First-principles data

Crystal & Space group & Case & Theory & Remark & ²⁹Si isotropic hyperfine coupling constant [MHz] & Anisotropic ²⁹Si hyperfine constant b (A∥ = a + 2b) [MHz] \\
\hline
diamond cubic Si & - & substitutional S next to interstitial Ni, charge +1, spin 1/2, about C1 symmetry, nucleus: Si with 1 S at 2.32 Å and 3 Si at 2.34 to 2.37 Å, 4.21 Å from the atom with the most spin & DD-PBE0 on HSE06 geometries & the isotropic part lacks core polarization & -6.84 & -6.19 \\
beta-Si3N4 & P6_3/m & substitutional Mg impurity at the Si site next to antisite Si on the N sublattice, charge -2, spin 1/2, on the N site with 3 Si at a mean 1.74 Å, about Cs symmetry, nucleus: Si with 2 Si at 2.21 Å and 1 Mg at 2.46 Å, part of the defect and with the most spin & HSE06 & the isotropic part lacks core polarization & -51.3 & -72.1 \\
4H-SiC & P63mc & interstitial Rh, 4H polytype, charge +1, spin 1, about C3v symmetry, nucleus: Si with 4 C at 1.79 to 2.04 Å and 1 Rh at 2.17 Å, 2.17 Å from the atom with the most spin, mean of 3 alike & PBEsol on HSE06 geometries & the ground state is unsure; the isotropic part lacks core polarization & 0.21 & 2.39 \\
alpha-quartz SiO2 & P3221 & As on Si's site next to Ga on Si's site, charge +1, spin 1/2, about C1 symmetry, nucleus: Si with 4 O at 1.59 to 1.70 Å, 1.7 Å from the atom with the most spin & DD-PBE0 on HSE06 geometries & HSE06, which gave the structure, may spread the hole too far; the isotropic part lacks core polarization & 31.1 & -0.68 \\